Calculated properties

Task: estimate the LDA+U result for Ca2ZnS3 [P-3m1].
Answer: mean electron effective mass 0.48 electron masses

Task: estimate the DFT (PBEsol) result for CsB3S5 [P1, no. 1] ([100] axis strained uniaxially by -3%) (remark: doubtful).
Answer: hole mass (harmonic mean over directions) 1.852 m_e